Li$_{2}$BaCaAs$_{2}$ (P-3m1) by MACE-MPA-0 (machine-learned potential) → volume 23.7 Å³/atom
Ga$_{7}$P$_{4}$Sb$_{3}$ (R3m) by r²SCAN → density 4.872 g/cm³, mean distance to the nearest neighbour 2.421 Å, lattice constant a 4.062 Å, lattice constant c 69.91 Å, mean distance from the Sb site to its 4 nearest neighbours 2.581 Å